According to r²SCAN, a manganese-for-silicon substitution in SnGe₆Si [Cm] (1/4 substitution) (remark: doubtful: this method may have relaxed the cell to another structure than the given one) has a density of states within about 0.4 eV of the Fermi energy of 0.110 states/eV per atom, a spin polarization near the Fermi level of 8.48 %, a net spin magnetic moment per cell of 3.406 Bohr magnetons and a largest single-site spin moment (m_max) of 3.711 Bohr magnetons.
According to r²SCAN, Sr substituting for Y in YRhAu2 [P4/mmm] (1 in 8) (remark: doubtful) has a ΔE_sub of 1.5 eV.
According to DD-RSH-CAM, SrNi₂F₆ [C2/m] has a largest single-site spin moment (m_max) of 1.865 Bohr magnetons and a median photon energy of the optical transitions of 24.47 eV.
At the GGA-PBEsol level, a (010) film of Ta3Mo2Rh (about 13 Å thick ({110} on the underlying cubic axes)) shows an a-axis lattice constant of 3.208 Å, a unit cell dimension b of 4.483 Å, an average nearest-neighbor distance of 2.700 Å and a separation of the outermost nuclei along the surface normal of 11.04 Å.
According to r2SCAN+D3(BJ), a sheet of Sn₂GeSe₆ [C2/m] (2 layers thick) has an average nearest-neighbor distance of 2.630 Å, a separation of the outermost nuclei along the surface normal of 9.438 Å and an average layer-to-layer distance of 6.208 Å.
At the HSE level, the AcHO₂(100) surface [P2₁/m] (13.0 Å slab) shows an electron affinity (EA) of 1.1 eV.
At the HSE level, NbCrSi [P6̄2m] shows a calculated band gap of 0.0 eV.
According to HSE, a gallium-for-germanium substitution in wurtzite-stannite Cu₂HgGeS₄ (1/4 substitution) (remark: doubtful: the k-mesh, or the interpolation on it, may be too coarse) has a calculated largest energy gap near the Fermi level of 1.266 eV. When undoped Cu2HgGeS4 (high-temperature orthorhombic, Pmn21) is measured, the band gap is 1.6 eV.
At the HSE level, the CoAg₂Cu₃(101̄0) surface [P3̄m1] (6.9 Å slab) (remark: doubtful: the cells may be in different spin or electronic states, so their differences needn't come from the stated change) shows a density of states within about 0.2 eV of the Fermi energy of 0.247 states/eV per atom, a spin polarization near the Fermi level of -12.87 % and a largest single-site spin moment (m_max) of 2.131 Bohr magnetons.
According to r²SCAN, the hcp Ag(101̄1) surface (6.6 Å slab) has a surface energy of 1.0 J m⁻². When Ag (Fm-3m) is measured, the mean surface energy is 1.14 J/m² (crystal-vapor).
At the GGA-PBEsol level, neutral copper on the cerium site in L21 CeCu₂In (32 atoms/cell) (remark: doubtful) shows a net spin magnetic moment per cell of 2.976 Bohr magnetons.
At the DFT-LDA level, Co4NiAg3 [Cmmm] shows a cell volume per atom of 12 Å³/atom.
At the vdW-DF-C09 level, Zr₂NiCu [P2₁/m] (remark: doubtful: it includes the strain energy of another functional's geometry) shows a ΔE_f of -0.3 eV atom⁻¹.
According to HSE, a (010) film of TiCoNi₂Al₂ (roughly 12 angstroms thick, using the ordered phase's crystallographic axes, outermost aluminum atoms replaced by copper) has a calculated band gap of 0.0 eV.
At the PBEsol+DMFT level, the MgPtPd₄(010) surface [Cmmm] (17.4 Å slab) shows a calculated band gap of 0.0 eV.
At the r²SCAN level, a neutral arsenic-site vacancy in InAl₃As₂Sb₂ [Cmm2] (32 atoms/cell) shows a mean radial shift ⟨Δr⟩ of the defect's first neighbours (negative if inward) of -0.117 Å and a largest displacement magnitude among host-lattice atoms of 1.011 Å.